[r2SCAN+rVV10//rev-vdW-DF2] AlF2I* → AlFI* + F* on Al/Rh-terminated RhAl(110) (remark: this method puts whole depositions too far uphill; a pose with a barely broken bond is lower): reaction energy (each species adsorbed separately) = 0.42 eV
[ωB97X-D3(BJ)] gaseous SnH2(OH2)⁻, doublet, in loosely held pieces, anion of: aquadihydridotin: shortest Sn-H distance = 1.807 Å, Sn-O distance = 3.818 Å
[r2SCAN] amorphous mixed oxide of indium, gallium and zinc in the atomic proportions 5:1:6, O atom (neighbours Ga at 1.94 Å (which has 4 O), Zn at 1.99 Å (4 O), Zn at 2.00 Å (4 O), Zn at 2.10 Å (4 O); 2.54 Å from the defect) at interstitial H (charge 0; as H on metal; nearest metals Ga at 1.8 Å, Zn at 2.6 Å, Zn at 2.7 Å, Ga at 2.7 Å and In at 3.1 Å) (remark: a learned potential made the glass; this form is never the stable one in HSE06): net s spin on the atom (in its PAW sphere) = 0.004 electrons, net p spin on the atom (in its PAW sphere) = 0.059 electrons
[r2SCAN on r2SCAN+rVV10 geometries] free-standing α-Al2O3(01-12) slab (corundum, R-3c) with 8 cation layers, indices based on a 4.8 × 4.8 × 13.0 Å unit cell, -2% in-plane biaxial strain, no adsorbates (remark: not checked against measurements): surface energy (mean of both faces, relative to the equally strained crystal) = 2.01 J/m2, energy relative to the bulk α (corundum, R-3c) phase without strain = 396.1 meV per cation, energy of the equally strained crystal that it was cut from relative to the bulk α (corundum, R-3c) phase without strain = 30.8 meV per cation, magnitude of the difference between its faces' vacuum levels = 0.00 eV
[PBEsol on rescaled r2SCAN geometries] cobalt monosilicide (No. 198), freestanding 0.76-nm-thick (111)-oriented thin film, [10-1] transport at 300 K, 12 atomic planes, top and bottom surfaces differ, upper one terminated by Co and cut 0.71 Å above the nearest underlying Si plane (remark: not checked against measurements; functionals differ widely on its moments): ballistic conductance per width = 2.75 G₀/nm, ballistic conductance per cross-sectional area = 0.281 ×10¹⁵ S/m², ratio to the bulk's ballistic conductance per area = 3.69, ratio to the bulk's conductivity (at the same constant relaxation time) = 2.34, share of the ballistic conductance in the majority spin channel = 36 %
[transition-state theory with Eckart tunneling on CCSD(T)//ωB97X-D3(BJ)] the gas-phase ligand exchange MoOCl3 + BH3 → MoH(O)Cl2 + BH2Cl (remark: not checked against measurements; in ωB97M-V at 300 °C it's limited by collisions, so only an upper bound; overstated, as the saddle lies below the reactants; its basis overbinds saddles with such heavy atoms, so the barrier is probably too low): log10 of the rate constant in cm³ molecule⁻¹ s⁻¹ (100 °C, high-pressure limit) = -9.2, log10 of the rate constant in cm³ molecule⁻¹ s⁻¹ (200 °C, high-pressure limit) = -9.2, log10 of the rate constant in cm³ molecule⁻¹ s⁻¹ (300 °C, high-pressure limit) = -9.3, log10 of the rate constant in cm³ molecule⁻¹ s⁻¹ (400 °C, high-pressure limit) = -9.8
[harmonic transition-state theory on optB88-vdW//rev-vdW-DF2] Si2H6_ad + Cl_ad → SiH3SiH2_ad + HCl_ad on TiSi(210) (Si-terminated, b < c < a) (remark: the same calculation in rev-vdW-DF2 missed its lab check on barriers; an adsorbate has partly split; the barrier may be too low, as DFT didn't follow the whole path; the barrier may be far too high, as the path may not begin at the reactant's lowest pose): log10 of the forward rate constant in s⁻¹ (200 °C, per site at unit coverages) = -8.3, log10 of the forward rate constant in s⁻¹ (300 °C, per site at unit coverages) = -4.4, log10 of the forward rate constant in s⁻¹ (400 °C, per site at unit coverages) = -1.7
[RPA+rSE@PBEsol//r2SCAN+rVV10] NH3 adsorbed on α-cristobalite SiO2(101) with 2.4 OSiMe3 and 2.4 OH per nm², coverage 0.61 per nm², intact (remark: not checked against measurements; one of several forms of this termination): adsorption energy (negative if bound) = -0.71 eV
[r2SCAN] GeP3 (R-3m): lattice constant a (hexagonal axes) = 7.056 Å, lattice constant c (hexagonal axes) = 10.168 Å
[rev-vdW-DF2] CH(ads) → C(ads) + H(ads) on Ir(111): C-H distance in the transition state (breaking bond) = 1.53 Å, magnitude of the transition state's imaginary frequency (rigid slab) = 939 cm-1, net Bader charge on the adsorbate in the transition state = -0.39 e, zero-point correction to the forward barrier = -0.13 eV
[r2SCAN+rVV10] Si0.5Ge0.5(100), with OH on each dimer's Si and H on its Ge, on alternate sides of the row, reaction Ge-H* + aniline → Ge-NHPh* + H2, supercell area of 1.22 nm² (remark: this method missed its lab check on barriers; one random arrangement of the alloy): activation barrier (from the adsorbed state) = 1.75 eV, transition-state energy (relative to the separated reactants) = 0.99 eV
[r2SCAN-D4//ωB97X-D3(BJ)] Cl atom elimination from TiCl2(OH)2 upon gas-phase electron capture to leave the TiCl(OH)2⁻ anion (remark: not checked against measurements; a ground state's spin is unsure): thermochemical threshold energy at 0 K = 3.81 eV
[RPBE//rev-vdW-DF2] adlayer of atomic Si on Si-terminated ZrSi2(021) (axes c < a < b), A = 0.92 nm² (remark: not checked against measurements; lies above a mixture of thinner and denser layers in rev-vdW-DF2): mean formation energy per adsorbate (4.4 per nm², against SiH4(g) and H2(g)) = -0.16 eV, mean formation energy per adsorbate (7.6 per nm², against SiH4(g) and H2(g)) = -0.09 eV, mean formation energy per adsorbate (8.7 per nm², against SiH4(g) and H2(g)) = -0.04 eV, mean formation energy per adsorbate (13.1 per nm², against SiH4(g) and H2(g)) = 0.02 eV
[r2SCAN] wurtzite AlN with Yb on 25% of the cation sites, stress-free, one quasi-random Al36Yb12N48 cell: longitudinal sound speed along c at open circuit = 7.39 km/s
[r2SCAN + SOC + Boltzmann transport with a constant mean free path] LiPt3B (P-62m), r2SCAN structure (remark: not checked against measurements): transverse orbital magnetoresistance Δρ/ρ (averaged over three axes, with field times mean free path at 100 T nm) = 3.0 %, transverse orbital magnetoresistance Δρ/ρ (averaged over three axes, with field times mean free path at 1000 T nm) = 67 %, longitudinal orbital magnetoresistance Δρ/ρ (averaged over three axes, with field times mean free path at 100 T nm) = 1.6 %, longitudinal orbital magnetoresistance Δρ/ρ (averaged over three axes, with field times mean free path at 1000 T nm) = 30 %
[RPBE//r2SCAN+rVV10] Si0.75Ge0.25 (001) 2x1, clean, fully strained to Si, in-plane strain −1.0%, reaction B (adatom) + Si (top layer) → B (top layer) + Si (adatom) (an adatom's exchange into the top layer), surface supercell of 2.36 nm² (remark: not checked against measurements; one random arrangement of the alloy): reaction energy = -0.47 eV, reaction energy (to the product, at the best site found) = -0.62 eV
[detailed balance with unit sticking on optB88-vdW//rev-vdW-DF2] cyclo-CH2CH2CH2CH2CH2CH2CHCH_ads at the Pt(111) surface (remark: the same calculation in rev-vdW-DF2 missed its lab check on binding energies): log10 of the desorption rate constant in s⁻¹ (200 °C) = -0.7, log10 of the desorption rate constant in s⁻¹ (300 °C) = 2.6, log10 of the desorption rate constant in s⁻¹ (400 °C) = 4.9
[HSE06 on r2SCAN geometries] elemental silicon (No. 227), [11-2] shear on (111) at fixed hydrostatic p = 4 GPa, other σij relaxed, σ and ε taken with respect to the unsheared state at p (remark: on a coarse k-mesh that may miss the band edges): band gap (at r2SCAN's highest stress) = 0.00 eV
[r2SCAN] S substituting for Al at the Σ11 (113)[1-10] symmetric tilt grain boundary in L12 Al3Sc, substituting for Al 1.4 Å from the boundary plane, one solute atom per 1.11 nm² (remark: not checked against measurements): segregation energy from a substitutional site in bulk Al3Sc (negative if bound) = -0.86 eV
[scalar-relativistic PBE0] isolated neutral Zn–Nb atom pair, head-on impact, CM-frame energies, lowest electronic state obtained (remark: not checked against measurements): distance of closest approach (at 1000 eV) = 0.608 Å, distance of closest approach (at 3000 eV) = 0.4298 Å
[rev-vdW-DF2] hydroxylated (-111) surface of monoclinic HfO2 with 2.3 terminal OH/nm² and 2.3 bridging OH/nm², band of the bend of OH bonded to two Hf (the 2nd highest in wavenumber of 5 such; one mode per cell) at the reacting site after the step O-H* + HfBr4 → O-HfBr3* + HBr, simulation cell of 1.3 nm² (remark: not checked against measurements; the product may have lower forms): infrared intensity (per cell, field normal to the surface) = 13 km/mol
[r2SCAN+rVV10] free-standing wurtzite (P6_3mc) GaN(0001) slab with 3 cation layers, 2×2 slab, positive and negative faces covered with OH⁻ and H⁺, respectively, at 3 per 35 Å² each (remark: not checked against measurements): mean bond length in cation layer 1 (counted from the polarization's positive face) = 1.941 Å, mean bond length in cation layer 2 (counted from the polarization's positive face) = 1.951 Å, mean bond length in cation layer 3 (counted from the polarization's positive face) = 1.938 Å
[rev-vdW-DF2] CHCHC adsorbed on Al-terminated γ-TiAl(110) (remark: this method missed its lab check): formation energy (against CH4(g) and H2(g)) = 3.22 eV
[r2SCAN+rVV10//PBE0-D3(BJ)] gas-phase reaction Al(C2H5)2(dmap) → AlH(C2H5)(dmap) + C2H4, dmap: 1-dimethylamino-2-propoxide (remark: the same calculation in ωB97M-V missed its lab check): reaction enthalpy at 298 K = 125.0 kJ/mol